We ran SevenNet-0+D3(BJ) (machine-learned potential) on HfSn3S3Se5 (P3m1) (+0.5% uniaxial strain along [11-20]) and found that its lowest q = 0 optical phonon frequency ν_opt (minus sign if imaginary) is 12.49 cm^-1.
When InS (Pnnm) (+0.5% biaxial strain in the (100) plane) is calculated with DFT (r2SCAN), the static dielectric constant κ is 13.9.
When SrSn2Te3 (P-3m1) (on the lattice of CaSn2Te3) is calculated with DFT (r2SCAN), the calculated minimum vertical band gap is 0.806 eV.
When AgHg2LuSe2S2 (Cm) is calculated with r2SCAN+SOC, the V/N is 27.2 Å³/atom.
We ran DFT (PBEsol) on CaIn3Pd4 (Im-3m) and found that its D(E) averaged from about 0.4 eV below to about 0.4 eV above EF is 0.423 states/eV per atom and its highest Γ-point phonon frequency of the simulation cell is 240.7 cm^-1.
We ran WC on YGeBi (Cmcm) and found that its D(E) averaged from about 0.2 eV below to about 0.2 eV above EF is 0.377 states/eV per atom.
We ran DFT (r2SCAN) on In4AlAsBi4 (R3m) and found that its V/N is 35.2 Å³/atom.
When K2NiF4-type Ba2SnO4 (+1% uniaxial strain along [110]) is calculated with r2SCANh+SOC, the calculated band gap is 4.23 eV.
When CrCoNi3 (Cm) is calculated with DFT (PBEsol), the D(E) averaged from about 0.4 eV below to about 0.4 eV above EF is 1.324 states/eV per atom, the spin polarization near the Fermi level is -25.33 %, the isotropic shear modulus μ (Hill approximation) is 124.1 GPa, the Young's modulus (Voigt–Reuss–Hill average) is 317.8 GPa, the highest Γ-point phonon frequency of the simulation cell is 290.0 cm^-1 and the maximum atom-resolved spin moment is 1.107 μB.
When RbK2TlBr4 (P2/m) is calculated with WC, the calculated band gap is 3.62 eV.
We ran DFT (r2SCAN) on TiNi2Al3 (P4/mmm) and found that its D(E) averaged from about 0.2 eV below to about 0.2 eV above EF is 0.520 states/eV per atom, its direction-averaged Drude plasma frequency is 4.490 eV, its basal-plane Drude plasma energy ħω_p is 4.685 eV, its ħω_p,c is 4.073 eV, its directionally averaged resistivity–mean free path product is 11.54 10⁻¹⁶ Ω m² and its ρλ perpendicular to the c-axis is 10.05 10⁻¹⁶ Ω m².
We ran hybrid DFT (HSE06) on La2Y2O (P4/mmm) and found that its formation enthalpy is -1.17 eV per atom.
We ran DFT (PBEsol) on ordered Mg0.6Zn0.4Se (I-4m2) and found that its static dielectric constant κ is 8.4.
Experiment gives HgSe (F-43m) a band gap of 0.0 eV (zero-gap material). We ran evGW0@PBEsol on HgSe (C2) and found that its calculated band gap is 1.45 eV.
When SrYSi (I4/mmm) is calculated with hybrid DFT (HSE06) (remark: without LO-TO splitting), the highest Γ-point phonon frequency is 261 cm^-1.
When HfV3 (Fm-3m) is calculated with DFT (r2SCAN) (remark: without LO-TO splitting), the highest Γ-point phonon frequency is 233 cm^-1.